Co19Si8B4 (space group C2), (111) surface; BEEF-vdW, on RPBE's structures; adsorption energy of O by BEEF-vdW -1.01 eV
Pt₂NiGe (111) (space group Fmmm); BEEF-vdW, on RPBE's structures; adsorption energy of O by BEEF-vdW 0.75 eV; adsorption energy of CO by BEEF-vdW -1.50 eV; adsorption energy of O less that of CO by BEEF-vdW 2.25 eV
Pd2PbBi (space group Cm), (001) surface; BEEF-vdW, on RPBE's structures; adsorption energy of O by BEEF-vdW 1.38 eV; adsorption energy of OOH by BEEF-vdW 3.63 eV; adsorption energy of O less that of OOH by BEEF-vdW -2.25 eV
Fe6Si2B (space group P-62m), (11-21) surface; BEEF-vdW, on RPBE's structures; adsorption energy of O by BEEF-vdW -1.02 eV
Zr₃Mn₂Ni₄ (001) (space group P1̄); BEEF-vdW, on RPBE's structures; adsorption energy of O by BEEF-vdW -2.30 eV
Fe₅Co₆Ge (001) (space group Immm); BEEF-vdW, on RPBE's structures; adsorption energy of O by BEEF-vdW -0.66 eV
FeCoGa (0001) (space group P3̄m1); BEEF-vdW, on RPBE's structures; adsorption energy of O by BEEF-vdW -0.17 eV
B2 FeCo (110) (space group Pm3̄m); BEEF-vdW, on RPBE's structures; adsorption energy of O by BEEF-vdW -0.63 eV
Y2Pd3Ga4 (space group Pbcn), (110) surface, slab: large; BEEF-vdW, on RPBE's structures; adsorption energy of O by BEEF-vdW -2.44 eV; adsorption energy of CO by BEEF-vdW -1.63 eV; adsorption energy of O less that of CO by BEEF-vdW -0.80 eV
Heusler LuPd₂In (110); BEEF-vdW, on RPBE's structures; adsorption energy of O by BEEF-vdW -1.10 eV; adsorption energy of OOH by BEEF-vdW 1.89 eV; adsorption energy of O less that of OOH by BEEF-vdW -2.99 eV
L12 LaPd₃ (111) (space group Pm3̄m); BEEF-vdW, on RPBE's structures; adsorption energy of O by BEEF-vdW 0.10 eV; adsorption energy of OOH by BEEF-vdW 2.38 eV; adsorption energy of O less that of OOH by BEEF-vdW -2.28 eV
TaZn₃ (111) (space group Pm3̄m); BEEF-vdW, on RPBE's structures; adsorption energy of O by BEEF-vdW -1.75 eV
Ti3IrO (space group Cmcm), (130) surface; BEEF-vdW, on RPBE's structures; adsorption energy of O by BEEF-vdW -2.79 eV; adsorption energy of OH by BEEF-vdW -2.12 eV; adsorption energy of O less that of OH by BEEF-vdW -0.67 eV
Ti6Ge5 (space group Ibam), (010) surface; BEEF-vdW, on RPBE's structures; adsorption energy of O by BEEF-vdW -2.56 eV
Lu₃Ag₄Sn₄ (121) (space group Immm); BEEF-vdW, on RPBE's structures; adsorption energy of O by BEEF-vdW -1.74 eV; adsorption energy of OOH by BEEF-vdW 1.80 eV; adsorption energy of O less that of OOH by BEEF-vdW -3.54 eV
Pd₄InAs (001) (space group Pmc2₁), slab: large; BEEF-vdW, on RPBE's structures; adsorption energy of O by BEEF-vdW 1.39 eV; adsorption energy of CO by BEEF-vdW -0.98 eV; adsorption energy of O less that of CO by BEEF-vdW 2.38 eV
MnFeCo₂P₂ (102) (space group Pmc2₁); BEEF-vdW, on RPBE's structures; adsorption energy of O by BEEF-vdW -0.47 eV
Sc₅Sb₃S (112̄2) (space group P6₃/mcm); BEEF-vdW, on RPBE's structures; adsorption energy of O by BEEF-vdW -3.31 eV
ScMoO2 (space group P2/c), (001) surface; BEEF-vdW, on RPBE's structures; adsorption energy of O by BEEF-vdW -0.06 eV; adsorption energy of N by BEEF-vdW 0.76 eV; adsorption energy of N less that of O by BEEF-vdW 0.82 eV
hexagonal NbSi₂ (101̄1); BEEF-vdW, on RPBE's structures; adsorption energy of O by BEEF-vdW -0.96 eV
L12 ScPt₃ (111) (space group Pm3̄m); BEEF-vdW, on RPBE's structures; adsorption energy of O by BEEF-vdW 0.24 eV; adsorption energy of CO by BEEF-vdW -1.57 eV; adsorption energy of O less that of CO by BEEF-vdW 1.81 eV
Fe₃In (111) (space group Pm3̄m); BEEF-vdW, on RPBE's structures; adsorption energy of O by BEEF-vdW -0.61 eV
PdTe₂ (0001) (space group P3̄m1); BEEF-vdW, on RPBE's structures; adsorption energy of O by BEEF-vdW 1.63 eV; adsorption energy of OOH by BEEF-vdW 3.97 eV; adsorption energy of O less that of OOH by BEEF-vdW -2.34 eV
Y₅Ge₆ (010) (space group Cmmm); BEEF-vdW, on RPBE's structures; adsorption energy of O by BEEF-vdW -1.71 eV